Computed values

| compound | symmetry | system | theory | remark | result | measured |
|---|---|---|---|---|---|---|
| B8 AlAs | - | - | DFT-PBEsol | - | lattice parameter a 3.743 Å; cell length c 5.954 Å; crystal density 4.684 g/cm3; average nearest-neighbor distance 2.624 Å; minimum interatomic distance 2.624 Å | AlAs (cubic, F-43m): density = 3.76 g/cm³ (300 K) |
| (010) Nb$_2$AsP surface | No. 7 | slab thickness = 9.6 Å | DFT-PBEsol | doubtful: it includes the strain energy of another functional's geometry | surface energy 2.18 J m⁻² | - |
| (11$\bar{2}$0) ScGaN$_2$ surface | No. 156 | slab thickness = 6.8 Å | DFT-PBE | - | average nearest-neighbor distance 1.945 Å; slab thickness d between the centres of the outermost atoms 5.265 Å; minimum interatomic distance 1.874 Å | - |
| (10$\bar{1}$0) 4H-SiC surface | No. 186 | 5.3 Å layer with hydrogen surface passivation | DFT (r2SCAN) | - | electron affinity (EA) 1.72 eV | - |